Computed values

r2SCAN ΔSCF on r2SCAN+rVV10 geometries gives a surface Zn atom (bonded to 4 O; 1.3 Å below the adsorbate-free surface's top heavy atom; one of 3 alike) beside reacted HCOOH (split into OH (on Zn) and CHO (on O and Zn)) on hydroxylated (0001) surface of wurtzite ZnO with 5.6 bridging OH groups per nm² (at a coverage of 0.92/nm²) (remark: the slab has an unscreened polarization field; the slab's own field lowers the top's lines by roughly 0.2 eV against the substrate's; its calibration, in a metal, may not carry over; other products may be lower) a Zn 2p3/2 binding energy (referenced to the vacuum level of the adsorbate-free surface, calibrated to one measured line) of 1024.52 eV.